Relaxed structures from a DFT study of ZnEt2 adsorbed on amorphous Ta2O5 with 4.7 OH per nm²

They can include metastable forms and reference structures, such as a clean host or a free molecule. Learned potentials proposed many of the starting structures, and made any amorphous part.

A slab (C4H22O66Ta24Zn), relaxed in r2SCAN+rVV10 with the first 49 atoms held:
117
Lattice="11.1278 0 0 -0.443 11.4116 0 0 0 36" pbc="T T F"
H 3.724 9.519 5
H 2.882 7.387 5.176
O 2.842 9.295 5.318
O 2.924 6.495 5.567
H 0.595 9.244 5.573
H 1.855 0.684 6.546
O 0.745 9.534 6.479
H 6.773 5.905 6.679
O 9.882 7.999 6.74
O 7.698 6.181 6.752
O 4.599 10.291 6.785
O 2.536 0.328 7.125
O 4.84 5.154 7.054
Ta 2.679 9.712 7.248
Ta 3.183 6.081 7.387
O 7.596 0.341 7.471
O 9.711 10.951 7.577
H 5.228 4.593 7.747
O 1.61 5.16 7.701
O 10.525 2.332 7.774
O 10.202 5.142 7.752
Ta 9.133 6.652 7.841
O 3.209 7.957 7.753
Ta 5.841 0.005 8.033
O 1.934 2.64 7.963
Ta 10.502 9.309 8.037
O 4.866 1.625 8.154
Ta 9.224 1.087 8.33
Ta 0.371 3.85 8.551
O 7.918 2.576 8.663
O 1.227 9.525 8.707
Ta 3.028 1.444 8.814
O 8.508 8.423 8.819
O 3.427 10.754 8.916
O -0.254 7.551 9.128
O 3.652 5.793 9.381
O 8.093 5.995 9.474
O 5.946 4.169 9.618
O 5.814 10.594 9.649
Ta 7.89 4.029 9.814
O 9.86 3.814 9.904
O 9.649 0.663 10.041
O 5.704 8.032 9.97
O 10.435 9.963 10.014
O 1.763 1.004 10.234
O 3.557 2.826 10.165
O 1.224 3.877 10.188
Ta 7.494 7.897 10.373
O 2.809 8.551 10.393
Ta 0.818 8.438 10.54
Ta 4.329 4.612 10.55
Ta 4.375 9.521 10.616
Ta -0.212 11.41 11.218
O 1.25 6.74 11.383
O 7.733 9.399 11.464
O 3.753 11.198 11.536
O -0.06 2.032 11.554
O 8.003 3.517 11.591
Ta 1.942 2.709 11.71
O 1.003 9.987 11.711
O 10.263 8.094 11.758
O 5.381 5.516 11.882
Ta 10.032 3.594 11.987
O 2.929 4.596 11.962
O 9.967 5.439 11.982
O 7.723 6.83 12
O 4.824 8.996 12.344
O 1.609 0.869 12.734
O 3.552 2.288 12.694
O 9.706 11.109 12.692
O 0.779 3.921 12.818
Ta 1.73 5.842 12.988
Ta 3.451 0.373 13.104
Ta 9.667 7.003 13.098
Ta 8.21 10.144 13.171
O 6.697 11.25 13.235
Ta 6.5 5.962 13.32
O 3.02 7.187 13.262
O 9.41 3.22 13.776
O 0.178 6.602 13.943
O 8.672 8.47 13.971
O 2.885 10.065 14.022
Ta 4.004 8.544 14.144
O 8.339 5.686 14.155
O 5.662 7.252 14.247
O 6.263 4.324 14.294
O 4.835 0.779 14.445
H 3.175 4.508 14.702
O 2.394 5.074 14.772
H 10.983 1.271 14.874
H 2.278 2.052 14.927
Ta 8 3.782 14.896
Ta 6.532 0.334 15.059
O 5.434 9.691 15.131
O 7.357 2.025 15.165
O 8.02 10.768 15.165
H 0.862 0.022 15.595
H 6.056 9.101 15.57
C 0.508 1.054 15.722
C 1.653 2.071 15.83
O 3.452 7.839 15.825
H 3.1 6.945 15.934
H 8.489 10.422 15.928
Zn 1.038 3.917 16.084
H 10.351 5.717 16.287
H 1.129 7.154 16.521
H 11.012 1.073 16.622
H 2.322 1.797 16.655
O 8.352 4.21 16.672
O 6.355 0.174 16.954
H 9.127 4.664 17.044
C 0.01 5.351 16.958
C 0.834 6.568 17.391
H 5.482 10.899 17.465
H 10.662 4.911 17.85
H 1.746 6.287 17.926
H 0.276 7.242 18.05

A slab (C4H22O66Ta24Zn), relaxed in r2SCAN+rVV10 with the first 49 atoms held:
117
Lattice="11.1278 0 0 -0.443 11.4116 0 0 0 36" pbc="T T F"
H 3.724 9.519 5
H 2.882 7.387 5.176
O 2.842 9.295 5.318
O 2.924 6.495 5.567
H 0.595 9.244 5.573
H 1.855 0.684 6.546
O 0.745 9.534 6.479
H 6.773 5.905 6.679
O 9.882 7.999 6.74
O 7.698 6.181 6.752
O 4.599 10.291 6.785
O 2.536 0.328 7.125
O 4.84 5.154 7.054
Ta 2.679 9.712 7.248
Ta 3.183 6.081 7.387
O 7.596 0.341 7.471
O 9.711 10.951 7.577
H 5.228 4.593 7.747
O 1.61 5.16 7.701
O 10.525 2.332 7.774
O 10.202 5.142 7.752
Ta 9.133 6.652 7.841
O 3.209 7.957 7.753
Ta 5.841 0.005 8.033
O 1.934 2.64 7.963
Ta 10.502 9.309 8.037
O 4.866 1.625 8.154
Ta 9.224 1.087 8.33
Ta 0.371 3.85 8.551
O 7.918 2.576 8.663
O 1.227 9.525 8.707
Ta 3.028 1.444 8.814
O 8.508 8.423 8.819
O 3.427 10.754 8.916
O -0.254 7.551 9.128
O 3.652 5.793 9.381
O 8.093 5.995 9.474
O 5.946 4.169 9.618
O 5.814 10.594 9.649
Ta 7.89 4.029 9.814
O 9.86 3.814 9.904
O 9.649 0.663 10.041
O 5.704 8.032 9.97
O 10.435 9.963 10.014
O 1.763 1.004 10.234
O 3.557 2.826 10.165
O 1.224 3.877 10.188
Ta 7.494 7.897 10.373
O 2.809 8.551 10.393
Ta 0.818 8.434 10.541
Ta 4.33 4.61 10.55
Ta 4.374 9.523 10.618
Ta -0.207 11.406 11.217
O 1.242 6.738 11.379
O 7.729 9.4 11.468
O 3.75 11.201 11.539
O -0.053 2.026 11.552
O 7.999 3.513 11.582
Ta 1.945 2.709 11.712
O 1.007 9.988 11.712
O 10.259 8.098 11.758
O 5.384 5.501 11.891
Ta 10.039 3.592 11.971
O 2.929 4.599 11.963
O 9.951 5.438 11.981
O 7.714 6.83 12.006
O 4.828 8.999 12.343
O 1.62 0.878 12.749
O 3.561 2.297 12.696
O 9.72 11.101 12.7
O 0.777 3.926 12.803
Ta 1.735 5.842 12.989
Ta 3.465 0.384 13.112
Ta 9.663 7.003 13.095
O 3.012 7.208 13.242
Ta 8.217 10.147 13.171
O 6.734 11.292 13.247
Ta 6.501 5.948 13.328
O 9.389 3.184 13.738
O 0.168 6.589 13.939
O 8.669 8.469 13.976
O 2.901 10.075 14.028
Ta 4.003 8.542 14.145
O 8.344 5.681 14.165
O 6.287 4.306 14.302
O 5.651 7.232 14.255
O 4.872 0.786 14.436
H 3.091 4.469 14.763
O 2.377 5.118 14.775
Ta 8.032 3.768 14.895
Ta 6.555 0.336 15.077
H 0.26 2.373 15.053
H 2.811 2.379 15.122
O 5.455 9.686 15.108
O 8.028 10.751 15.18
O 7.381 2.03 15.258
H 6.09 9.089 15.521
H 2.124 0.816 15.6
O 3.422 7.842 15.817
C 2.189 1.883 15.873
H 3.058 6.952 15.923
H 8.454 10.342 15.937
C 0.808 2.531 15.988
Zn 0.815 4.456 16.341
H 0.987 6.957 16.431
O 8.585 4.218 16.62
H 9.624 6.761 16.599
H 2.757 1.917 16.806
H 0.228 2.022 16.766
O 6.333 0.136 16.964
H 9.013 5.013 16.967
C 0.554 6.234 17.128
H 5.449 10.845 17.444
C 10.273 6.711 17.485
H 10.261 7.72 17.912
H 1.176 6.279 18.03
H 9.794 6.072 18.239

A slab (C4H22O66Ta24Zn), relaxed in r2SCAN+rVV10 with the first 49 atoms held:
117
Lattice="11.1278 0 0 -0.443 11.4116 0 0 0 36" pbc="T T F"
H 3.724 9.519 5
H 2.882 7.387 5.176
O 2.842 9.295 5.318
O 2.924 6.495 5.567
H 0.595 9.244 5.573
H 1.855 0.684 6.546
O 0.745 9.534 6.479
H 6.773 5.905 6.679
O 9.882 7.999 6.74
O 7.698 6.181 6.752
O 4.599 10.291 6.785
O 2.536 0.328 7.125
O 4.84 5.154 7.054
Ta 2.679 9.712 7.248
Ta 3.183 6.081 7.387
O 7.596 0.341 7.471
O 9.711 10.951 7.577
H 5.228 4.593 7.747
O 1.61 5.16 7.701
O 10.525 2.332 7.774
O 10.202 5.142 7.752
Ta 9.133 6.652 7.841
O 3.209 7.957 7.753
Ta 5.841 0.005 8.033
O 1.934 2.64 7.963
Ta 10.502 9.309 8.037
O 4.866 1.625 8.154
Ta 9.224 1.087 8.33
Ta 0.371 3.85 8.551
O 7.918 2.576 8.663
O 1.227 9.525 8.707
Ta 3.028 1.444 8.814
O 8.508 8.423 8.819
O 3.427 10.754 8.916
O -0.254 7.551 9.128
O 3.652 5.793 9.381
O 8.093 5.995 9.474
O 5.946 4.169 9.618
O 5.814 10.594 9.649
Ta 7.89 4.029 9.814
O 9.86 3.814 9.904
O 9.649 0.663 10.041
O 5.704 8.032 9.97
O 10.435 9.963 10.014
O 1.763 1.004 10.234
O 3.557 2.826 10.165
O 1.224 3.877 10.188
Ta 7.494 7.897 10.373
O 2.809 8.551 10.393
Ta 4.329 4.612 10.55
Ta 0.811 8.423 10.55
Ta 4.36 9.542 10.64
Ta -0.197 11.4 11.212
O 1.23 6.763 11.418
O -0.042 2.03 11.546
O 7.719 9.406 11.467
O 8.011 3.517 11.587
O 3.722 11.154 11.63
Ta 1.957 2.709 11.7
O 10.208 8.1 11.728
O 0.984 9.97 11.734
O 2.921 4.59 11.943
O 5.382 5.481 11.9
Ta 10.046 3.587 11.964
O 9.975 5.427 11.979
O 7.7 6.807 11.997
O 4.85 8.961 12.348
O 1.636 0.883 12.722
O 3.601 2.298 12.678
O 9.743 11.101 12.711
O 0.8 3.91 12.836
Ta 1.754 5.824 13.024
Ta 9.66 6.999 13.082
Ta 3.477 0.451 13.207
O 3.09 7.128 13.236
Ta 8.24 10.132 13.161
Ta 6.521 5.904 13.324
O 6.78 11.301 13.275
O 9.409 3.142 13.735
O 0.157 6.637 13.92
O 8.64 8.447 13.967
O 2.93 10.012 14.045
Ta 4.069 8.48 14.138
O 8.363 5.655 14.159
O 6.337 4.234 14.269
O 5.698 7.185 14.285
O 4.958 0.765 14.472
H 0.337 1.889 14.772
O 2.354 5.236 14.812
Ta 8.067 3.738 14.894
H 2.882 1.932 14.967
Ta 6.634 0.305 15.12
O 5.505 9.644 15.112
H 10.675 9.096 15.208
O 8.088 10.719 15.189
O 7.451 2.005 15.347
H 1.913 4.517 15.274
Zn 1.416 10.699 15.412
H 6.17 9.043 15.472
C 2.268 1.244 15.562
C 0.875 1.871 15.721
H 3.038 6.876 15.806
O 3.41 7.776 15.788
H 8.531 10.28 15.923
C 0.214 9.319 16.047
H 0.918 2.903 16.094
H 0.787 8.403 16.212
H 0.257 1.319 16.434
H 2.807 1.23 16.52
O 8.677 4.259 16.602
H 8.976 5.134 16.86
O 6.397 0.056 17.002
H 10.008 10.633 17.206
C 10.518 9.666 17.291
H 9.756 8.907 17.515
H 5.578 10.718 17.466
H 0.017 9.747 18.182

A slab (C4H22O66Ta24Zn), relaxed in r2SCAN+rVV10 with the first 49 atoms held:
117
Lattice="11.1278 0 0 -0.443 11.4116 0 0 0 36" pbc="T T F"
H 3.724 9.519 5
H 2.882 7.387 5.176
O 2.842 9.295 5.318
O 2.924 6.495 5.567
H 0.595 9.244 5.573
H 1.855 0.684 6.546
O 0.745 9.534 6.479
H 6.773 5.905 6.679
O 9.882 7.999 6.74
O 7.698 6.181 6.752
O 4.599 10.291 6.785
O 2.536 0.328 7.125
O 4.84 5.154 7.054
Ta 2.679 9.712 7.248
Ta 3.183 6.081 7.387
O 7.596 0.341 7.471
O 9.711 10.951 7.577
H 5.228 4.593 7.747
O 1.61 5.16 7.701
O 10.525 2.332 7.774
O 10.202 5.142 7.752
Ta 9.133 6.652 7.841
O 3.209 7.957 7.753
Ta 5.841 0.005 8.033
O 1.934 2.64 7.963
Ta 10.502 9.309 8.037
O 4.866 1.625 8.154
Ta 9.224 1.087 8.33
Ta 0.371 3.85 8.551
O 7.918 2.576 8.663
O 1.227 9.525 8.707
Ta 3.028 1.444 8.814
O 8.508 8.423 8.819
O 3.427 10.754 8.916
O -0.254 7.551 9.128
O 3.652 5.793 9.381
O 8.093 5.995 9.474
O 5.946 4.169 9.618
O 5.814 10.594 9.649
Ta 7.89 4.029 9.814
O 9.86 3.814 9.904
O 9.649 0.663 10.041
O 5.704 8.032 9.97
O 10.435 9.963 10.014
O 1.763 1.004 10.234
O 3.557 2.826 10.165
O 1.224 3.877 10.188
Ta 7.494 7.897 10.373
O 2.809 8.551 10.393
Ta 0.818 8.439 10.537
Ta 4.331 4.611 10.552
Ta 4.377 9.519 10.617
Ta -0.213 11.407 11.221
O 1.241 6.735 11.365
O 7.726 9.403 11.464
O 3.756 11.203 11.53
O -0.053 2.028 11.552
O 8.007 3.517 11.586
Ta 1.947 2.704 11.713
O 10.257 8.097 11.748
O 1.003 9.988 11.714
O 5.388 5.492 11.899
Ta 10.047 3.601 11.965
O 2.93 4.59 11.964
O 9.968 5.444 11.975
O 7.715 6.832 12.002
O 4.821 8.999 12.343
O 1.612 0.867 12.746
O 3.551 2.286 12.702
O 9.698 11.11 12.693
O 0.781 3.923 12.812
Ta 1.735 5.849 12.971
Ta 3.456 0.366 13.1
Ta 9.668 7.009 13.094
O 3.042 7.18 13.209
Ta 8.2 10.147 13.171
O 6.686 11.256 13.245
Ta 6.501 5.958 13.336
O 9.405 3.197 13.745
O 0.183 6.613 13.927
O 8.67 8.474 13.968
O 2.883 10.059 14.017
O 8.354 5.681 14.143
Ta 3.994 8.533 14.146
O 6.282 4.346 14.347
O 5.66 7.257 14.256
O 4.821 0.779 14.457
H 3.105 4.511 14.751
O 2.362 5.128 14.788
H 10.828 1.409 14.892
Ta 8.043 3.774 14.891
H 2.081 2.222 15.015
Ta 6.524 0.341 15.07
O 5.407 9.687 15.146
O 7.35 2.035 15.191
O 7.999 10.76 15.172
H 6.063 9.099 15.54
H 0.687 0.197 15.695
C 0.31 1.225 15.778
H 3.002 6.876 15.802
O 3.354 7.78 15.772
C 1.44 2.255 15.906
H 8.474 10.424 15.936
Zn 0.892 4.119 16.161
H 10.37 6.165 16.519
H 10.77 1.258 16.645
O 8.618 4.19 16.612
H 2.092 1.987 16.747
H 9.479 4.601 16.822
H 0.898 6.479 16.802
O 6.345 0.175 16.962
C 0.124 5.729 17.01
H 5.495 10.887 17.474
C -0.094 5.636 18.527
H 10.252 4.922 18.801
H 0.813 5.304 19.037
H 10.753 6.599 18.967

The free adsorbate (C4H10Zn), relaxed in r2SCAN+rVV10:
15
C4H10Zn
Zn 0.001 0.012 -0.041
C 0.167 2.783 0.867
C -0.821 1.652 0.56
H -0.343 3.689 1.208
H 0.875 2.502 1.65
H 0.756 3.058 -0.01
H -1.539 1.979 -0.201
H -1.42 1.428 1.45
C -0.164 -2.798 -0.806
C 0.819 -1.633 -0.631
H -0.937 -2.57 -1.543
H 0.339 -3.71 -1.142
H -0.676 -3.042 0.127
H 1.599 -1.908 0.087
H 1.344 -1.441 -1.574
